Simulation summary

ordered Mg₀.₂Zn₀.₈O (I-4m2), +3% (110) biaxial strain, out-of-plane dimension fixed / WC / mean electron effective mass: 0.18 electron masses
Sc2SnHfO6 (R-3), at 3 GPa / r²SCAN / mean electron effective mass: 0.96 electron masses
ScBN₂ (Pmm2) / TPSS / mean electron effective mass: 0.53 electron masses
anosovite-type Ta₃N₅, biaxially strained by -3.6% in the (001) plane / PBE / mean electron effective mass: 0.35 electron masses
ScAl₃O₆ (P-3m1), at 4 GPa / PBE / mean electron effective mass: 1.91 electron masses
AgHZnP₂O₇ (P-1) / PBE+D3 / mean electron effective mass: 0.48 electron masses
B1 RbBr, at 3 GPa / r²SCAN / mean electron effective mass: 0.36 electron masses
ZnTiBr₆ (R-3) / PBEsol (remark: doubtful) / mean electron effective mass: 1.35 electron masses
ZnSnO₃ (C2/m) / LDA / mean electron effective mass: 0.21 electron masses
MgZnSi₂O₆ (R3) / LDA / mean electron effective mass: 0.41 electron masses
CuGaSTe (I2₁2₁2₁), biaxially strained by -2.4% in the (010) plane / PBE+D3(BJ) (remark: doubtful: the gap is so narrow that the bands may be inverted) / mean electron effective mass: 0.07 electron masses
orthorhombic ZnSiN2 (Pna21) / PBE / mean electron effective mass: 0.33 electron masses
BaNi2Sb2O8 (R3) / PBEsol (remark: doubtful: the gap is so narrow that the bands may be inverted) / mean electron effective mass: 0.35 electron masses
YScB₄N₆ (Cm) / r²SCAN / mean electron effective mass: 1.11 electron masses
Mg5STe4 (R3m) / LDA / mean electron effective mass: 0.23 electron masses
PbMg2SeTe2 (Imm2) / BLYP+D3 (remark: doubtful) / mean electron effective mass: 0.87 electron masses